First-principles data

methylated a-SiO2 representing SiOCH, with surface densities of 2.8 nm⁻² for Si-CH3 and 1.4 nm⁻² for OH, inhibitor layer of (dimethylamino)trimethylsilane (bound by SiMe3(NMe2) + H* → SiC3H9* + C2H7N), 1.45 nm² cell | ωB97M-V//r²SCAN+rVV10 (remark: r2SCAN+rVV10 missed its lab check on layers' densities and losses; another form might fill its gaps; one patch of a glass that a learned potential made; the slab may have a lower form) | saturation packing density, limited by available sites or by a loss of over 0.5 eV in energy gain relative to the first molecule 0.7 molecules per nm²
amorphous Al2O3 with 7.2 OH/nm², inhibitor layer of methanethiol (bound by MeSH + OH* → CH3S* + H2O), 1.11 nm² cell | HSE06-D3(BJ)//r²SCAN+rVV10 (remark: r2SCAN+rVV10 missed its lab check on layers' densities and losses; one patch of a glass that a learned potential made; the full layer is unfavourable at 200 °C and 100 Pa; the slab has a lower form) | saturation packing density, limited by available sites or by a loss of over 0.5 eV in energy gain relative to the first molecule 5.4 molecules per nm²